DFT results

cubic TiFe₂Sn [Fm3̄m, #225], constrained to the TiRu₂Sn lattice | SevenNet-l3i5 (machine-learned potential) (remark: without LO-TO splitting) | highest-frequency Γ mode without LO–TO splitting: 172 cm-1
CrB-type VB [Cmcm], -2.4% uniaxial strain along [010] | PET-OMAD-S (machine-learned potential) (remark: without LO-TO splitting) | highest-frequency Γ mode without LO–TO splitting: 783 cm-1